Calculated properties

1. NaLiBe2N2 in Aea2: r2SCAN+rVV10 calculated least direct gap 1.54 eV